Computed values

Crystal, Case, Method, Remark, Calculated band gap E_g [eV]
single-layer GaSe capped with an antiparallel ZrSe2 monolayer in the AbbA CbA arrangement, "site letters run upward, cations lowercase and anions uppercase, layers constrained to equal in-plane lattice constants", r2SCAN+rVV10, not checked against measurements, 0.74